Simulation summary

| formula | space group | case | method | result |
|---|---|---|---|---|
| TiMoB2 | Amm2, no. 38 | - | r2SCAN | density 6.70 g/cm³; energy above competing phases -16 meV/atom; cohesive energy 6.54 eV/atom; states at Fermi level 0.17 per eV per atom |
| MnZr7Mo8O32 | P1 | - | HSE06 | density 6.37 g/cm³ |
| ordered In0.25Al0.75As | P-43m, no. 215 | - | r2SCAN+rVV10 | density 4.31 g/cm³; energy above competing phases 10 meV/atom; cohesive energy 3.80 eV/atom |
| Al9Sb8N | P1, no. 1 | - | r2SCAN | density 4.23 g/cm³; energy above competing phases 151 meV/atom; cohesive energy 3.46 eV/atom |
| Hf5Ga2C3 | R-3m, no. 166 | spin-paired calculation | r2SCAN | density 11.46 g/cm³; cohesive energy 6.94 eV/atom; states at Fermi level 0.228 per eV per atom |
| Y8Sc18GaN27 | P3m1, no. 156 | - | HSE06 | density 4.95 g/cm³; energy above competing phases 81 meV/atom |
| SrAuCd | Pnma | - | r2SCAN | density 8.43 g/cm³; energy above competing phases -29 meV/atom; cohesive energy 2.75 eV/atom; states at Fermi level 0.51 per eV per atom |
| PaSc2 | R-3m | - | r2SCAN | density 7.28 g/cm³; energy above competing phases 46 meV/atom; cohesive energy 4.76 eV/atom; states at Fermi level 1.58 per eV per atom |
| La2Pd2Ga | P4/mbm, no. 127 | - | r2SCAN | density 7.84 g/cm³; energy above competing phases 44 meV/atom; cohesive energy 4.61 eV/atom; states at Fermi level 0.64 per eV per atom |
| LiCu7 | Fm-3m, no. 225 | - | r2SCAN | density 8.17 g/cm³; energy above competing phases 8 meV/atom; cohesive energy 3.61 eV/atom; states at Fermi level 0.29 per eV per atom |
| Ti5N2 | C2/c, no. 15 | - | LDA | density 5.08 g/cm³; energy above competing phases 38 meV/atom; states at Fermi level 0.58 per eV per atom |
| InPb3Bi | P21/m, no. 11 | - | r2SCAN+rVV10 | density 10.42 g/cm³; energy above competing phases 46 meV/atom; cohesive energy 2.87 eV/atom; states at Fermi level 0.47 per eV per atom |